Simulation summary

* gas-phase product complex Re(CH3CH(CH3)O)F5·HF from the protonolysis ReF6 + CH3CH(CH3)OH, doublet: ωB97X-D3(BJ) relative entropy at 298 K and 1 bar (vs. separated reactants) -149.6 J/(mol K), Hirshfeld partial charge summed over the first reactant's atoms -0.34 e, Nα − Nβ on the first reactant fragment 1.03
* the product complex of the gas-phase ligand exchange HfF4 + SiH2I2 → HfF3I + SiH2FI, singlet: ωB97X-D3(BJ) relative entropy at 298 K and 1 bar (vs. separated reactants) -145.8 J/(mol K), Hirshfeld partial charge summed over the first reactant's atoms -0.12 e
* product complex of the gas-phase silylation Ir(EtCp)(CO)2 + SiH4 → Ir(SiH3)(CO)2 + EtCpH, singlet; EtCpH: 1-ethylcyclopentadiene: ωB97X-D3(BJ) relative entropy at 298 K and 1 bar (vs. separated reactants) -162.4 J/(mol K), Hirshfeld partial charge summed over the first reactant's atoms 0.11 e
* the reactant complex of the gas-phase ligand exchange Nb((CH3)3CN)(N(CH3)2)3 + Zn(C2H5)2 → Nb((CH3)3CN)(N(CH3)2)2(C2H5) + Zn(N(CH3)2)(C2H5), singlet: ωB97X-D3(BJ) relative entropy at 298 K and 1 bar (vs. separated reactants) -207.2 J/(mol K), Hirshfeld partial charge summed over the first reactant's atoms 0.23 e
* intermediate species in the vapor-phase ligand exchange of Pt(CH2CHCH2)2 with SiCl(CH3)3 producing Pt(CH2CHCH2)Cl and Si(CH2CHCH2)(CH3)3, singlet, whose only reacting bonds are the old Pt-C and the new Pt-Cl: ωB97X-D3(BJ) relative entropy at 298 K and 1 bar (vs. separated reactants) -161.5 J/(mol K), d(Pt–Si) of the additional bond between the reactants 2.32 Å, Pt-Si MBO (additional reactant–reactant bond) 0.80, Hirshfeld partial charge summed over the first reactant's atoms 0.29 e
* prereaction complex for gas-phase formation of Zr(CH3O)2Cl2 and HCl from Zr(CH3O)Cl3 and CH3OH by protonolysis, singlet: ωB97X-D3(BJ) relative entropy at 298 K and 1 bar (vs. separated reactants) -150.3 J/(mol K), Hirshfeld partial charge summed over the first reactant's atoms -0.22 e
* the product complex of the gas-phase protolysis Mo(OH)F5 + H2O → Mo(OH)2F4 + HF, singlet: ωB97X-D3(BJ) relative entropy at 298 K and 1 bar (vs. separated reactants) -158.5 J/(mol K), Hirshfeld partial charge summed over the first reactant's atoms -0.04 e
* product complex formed when Sc(N(CH3)2)3 is silylated by SiH4 in the gas phase to Sc(N(CH3)2)2(SiH3) and HN(CH3)2, singlet: ωB97X-D3(BJ) relative entropy at 298 K and 1 bar (vs. separated reactants) -120.6 J/(mol K), Hirshfeld partial charge summed over the first reactant's atoms 0.20 e
* intermediate species in the vapor-phase ligand exchange of CoCl2 with SiH2Cl2 producing CoHCl and SiHCl3, quartet, with both the old and the new bonds, off the path: ωB97X-D3(BJ) relative entropy at 298 K and 1 bar (vs. separated reactants) -142.1 J/(mol K), d(Co–Si) of the additional bond between the reactants 2.53 Å, Co-Si MBO (additional reactant–reactant bond) 0.29, d(Co–Cl) of the additional bond between the reactants 2.40 Å, Co-Cl MBO (additional reactant–reactant bond) 0.47, Hirshfeld partial charge summed over the first reactant's atoms 0.01 e
* reactant complex of the gas-phase oxidative addition RhCp(CO) + HF → RhHCpF(CO), singlet: ωB97X-D3(BJ) relative entropy at 298 K and 1 bar (vs. separated reactants) -116.7 J/(mol K), Hirshfeld partial charge summed over the first reactant's atoms -0.12 e
* reactant complex of the gas-phase ligand exchange Rh(EtCp)(chd) + AlCl3 → Rh(chd)Cl + Al(EtCp)Cl2, singlet; chd: 1,3-cyclohexadiene: ωB97X-D3(BJ) relative entropy at 298 K and 1 bar (vs. separated reactants) -175.3 J/(mol K), Hirshfeld partial charge summed over the first reactant's atoms 0.35 e
* the product complex of the gas-phase ligand exchange MoOF4 + Al(C2H5)3 → MoO(C2H5)F3 + Al(C2H5)2F, singlet: ωB97X-D3(BJ) relative entropy at 298 K and 1 bar (vs. separated reactants) -186.5 J/(mol K), d(F–Al) of the additional bond between the reactants 1.84 Å, F-Al MBO (additional reactant–reactant bond) 0.52, Hirshfeld partial charge summed over the first reactant's atoms -0.11 e
* the reactant complex of the gas-phase abstraction Ni(tmeda)Cl2 + F → Ni(CH3N(CH3)CH2CHN(CH3)CH3)Cl2 + HF, doublet; tmeda: tetramethylethylenediamine: ωB97X-D3(BJ) (remark: spin-contaminated) relative entropy at 298 K and 1 bar (vs. separated reactants) -153.5 J/(mol K), d(Ni–F) of the additional bond between the reactants 1.81 Å, Ni-F MBO (additional reactant–reactant bond) 0.68, Hirshfeld partial charge summed over the first reactant's atoms 0.30 e, Nα − Nβ on the first reactant fragment 0.99
* reactant complex of the gas-phase ligand exchange TaH3Cp2 + AlCl3 → TaH3CpCl + AlCpCl2, singlet: ωB97X-D3(BJ) relative entropy at 298 K and 1 bar (vs. separated reactants) -172.2 J/(mol K), d(Ta–Al) of the additional bond between the reactants 3.27 Å, Ta-Al MBO (additional reactant–reactant bond) 0.26, d(H–Al) of the additional bond between the reactants 1.67 Å, H-Al MBO (additional reactant–reactant bond) 0.37, Hirshfeld partial charge summed over the first reactant's atoms 0.36 e
* post-reactive complex in the gas-phase reaction of MoH(O)2Br with H2 to give MoH2(O)2 and HBr, singlet: ωB97X-D3(BJ) relative entropy at 298 K and 1 bar (vs. separated reactants) -109.3 J/(mol K), Hirshfeld partial charge summed over the first reactant's atoms -0.01 e
* the reactant complex of the gas-phase protolysis Ta(CH3)3(NH2)Cl + NH3 → Ta(CH3)3(NH2)2 + HCl, singlet: ωB97X-D3(BJ) relative entropy at 298 K and 1 bar (vs. separated reactants) -178.8 J/(mol K), Hirshfeld partial charge summed over the first reactant's atoms -0.27 e
* the reactant complex of the gas-phase protolysis Pt(MeCp)(CH3)2Cl + HCl → Pt(MeCp)(CH3)Cl2 + CH4, singlet: ωB97X-D3(BJ) relative entropy at 298 K and 1 bar (vs. separated reactants) -138.3 J/(mol K), Hirshfeld partial charge summed over the first reactant's atoms 0.08 e
* the reactant complex of the gas-phase protolysis Ta(OH)3I2 + H2O → Ta(OH)4I + HI, singlet: ωB97X-D3(BJ) relative entropy at 298 K and 1 bar (vs. separated reactants) -134.5 J/(mol K), Hirshfeld partial charge summed over the first reactant's atoms -0.18 e
* the product complex of the gas-phase silylation Zr(N(CH3)2)4 + Si2H6 → Zr(N(CH3)2)3(SiH3) + SiH3N(CH3)2, singlet: ωB97X-D3(BJ) relative entropy at 298 K and 1 bar (vs. separated reactants) -193.5 J/(mol K), Hirshfeld partial charge summed over the first reactant's atoms 0.15 e
* an intermediate of the gas-phase ligand exchange MoO2I2 + TiCl4 → MoO2ClI + TiCl3I, singlet, with both the old and the new bonds: ωB97X-D3(BJ) relative entropy at 298 K and 1 bar (vs. separated reactants) -160.8 J/(mol K), Hirshfeld partial charge summed over the first reactant's atoms 0.09 e
* entrance-channel complex of the gas-phase Ta(CH3)3Cl2 + GeH3 → Ta(CH3)3Cl + GeH3Cl abstraction, doublet: ωB97X-D3(BJ) relative entropy at 298 K and 1 bar (vs. separated reactants) -156.1 J/(mol K), d(Ta–Ge) of the additional bond between the reactants 2.84 Å, Ta-Ge MBO (additional reactant–reactant bond) 0.50, Hirshfeld partial charge summed over the first reactant's atoms -0.10 e, Nα − Nβ on the first reactant fragment 0.51
* product complex of the gas-phase reaction CoCp(CO)2 + SiF(OSiH3)3 → CoF(CO)2 + Si(OSiH3)3(cyclo[CHCHCHCHCH]), singlet; second reactant: a molecular model of a fluoride; surface modeled: silica: ωB97X-D3(BJ) relative entropy at 298 K and 1 bar (vs. separated reactants) -224.6 J/(mol K), d(Co–Si) of the additional bond between the reactants 2.76 Å, Co-Si MBO (additional reactant–reactant bond) 0.22, d(Co–H) of the additional bond between the reactants 1.69 Å, Co-H MBO (additional reactant–reactant bond) 0.28, Hirshfeld partial charge summed over the first reactant's atoms 0.21 e
* intermediate of the gas-phase protolysis SiH(N(CH3)2)3 + HBr → SiHBr(N(CH3)2)2 + HN(CH3)2, singlet, whose only reacting bonds are the old Si-N and the new H-N: ωB97X-D3(BJ) relative entropy at 298 K and 1 bar (vs. separated reactants) -140.5 J/(mol K), Hirshfeld partial charge summed over the first reactant's atoms 0.46 e
* exit-channel complex of the gas-phase protolysis Sn(N(CH3)2)4 + HCOOH ⟶ Sn(N(CH3)2)3(HCOO) + HN(CH3)2, singlet: ωB97X-D3(BJ) relative entropy at 298 K and 1 bar (vs. separated reactants) -181.7 J/(mol K), Hirshfeld partial charge summed over the first reactant's atoms 0.13 e
* the reactant complex of the gas-phase protolysis Cu(dmap)2 + H2O2 → Cu(dmap)(OOH) + Hdmap, doublet; Hdmap: 1-dimethylamino-2-propanol, dmap: 1-dimethylamino-2-propoxide: ωB97X-D3(BJ) relative entropy at 298 K and 1 bar (vs. separated reactants) -163.8 J/(mol K), Hirshfeld partial charge summed over the first reactant's atoms 0.09 e, Nα − Nβ on the first reactant fragment 1.00
* reactant complex of the gas-phase abstraction Cu(Me-amd) + O → Cu(CH3NC(CH3)NCH2) + OH, triplet; Me-amd: N,N'-dimethylacetamidinate: ωB97X-D3(BJ) relative entropy at 298 K and 1 bar (vs. separated reactants) -114.7 J/(mol K), d(Cu–O) of the additional bond between the reactants 1.76 Å, Cu-O MBO (additional reactant–reactant bond) 1.11, Hirshfeld partial charge summed over the first reactant's atoms 0.36 e, Nα − Nβ on the first reactant fragment 0.85
* reactant-side complex (gas-phase insertion, SiH2I2 + SiHCl → SiH2ClSiHI2), singlet: ωB97X-D3(BJ) relative entropy at 298 K and 1 bar (vs. separated reactants) -153.0 J/(mol K), d(I–Si) of the additional bond between the reactants 2.82 Å, I-Si MBO (additional reactant–reactant bond) 0.48, Hirshfeld partial charge summed over the first reactant's atoms 0.21 e
* post-reactive complex in the gas-phase reaction of AlCl3 with HBr to give AlBrCl2 and HCl, singlet: ωB97X-D3(BJ) relative entropy at 298 K and 1 bar (vs. separated reactants) -112.3 J/(mol K), Hirshfeld partial charge summed over the first reactant's atoms 0.04 e
* reactant complex of the gas-phase reaction CoCp(CO)2 + Si(OH)(OSiH3)3 → Co(OH)(CO)2 + Si(OSiH3)3(cyclo[CHCHCHCHCH]), singlet; second reactant: a molecular model of a lone silanol; surface modeled: silica: ωB97X-D3(BJ) relative entropy at 298 K and 1 bar (vs. separated reactants) -204.5 J/(mol K), Hirshfeld partial charge summed over the first reactant's atoms 0.11 e
* intermediate in the insertion channel leading to Al(GeH2Cl)Cl2 in the gas-phase AlCl3 + GeH2 reaction, singlet, with both the old and the new bonds: ωB97X-D3(BJ) relative entropy at 298 K and 1 bar (vs. separated reactants) -146.6 J/(mol K), Hirshfeld partial charge summed over the first reactant's atoms -0.14 e
* product complex of the gas-phase protolysis Rh(EtCp)(chd) + PH3 → Rh(PH2)(chd) + EtCpH, singlet; EtCpH: 1-ethylcyclopentadiene, chd: 1,3-cyclohexadiene: ωB97X-D3(BJ) relative entropy at 298 K and 1 bar (vs. separated reactants) -171.2 J/(mol K), Hirshfeld partial charge summed over the first reactant's atoms 0.20 e
* product complex of the gas-phase protolysis Mo(CH2CHCH2)Cp(CO)2 + CH3CH(CH3)OH → Mo(CH3CH(CH3)O)Cp(CO)2 + CH3CHCH2, singlet: ωB97X-D3(BJ) relative entropy at 298 K and 1 bar (vs. separated reactants) -184.2 J/(mol K), Hirshfeld partial charge summed over the first reactant's atoms 0.26 e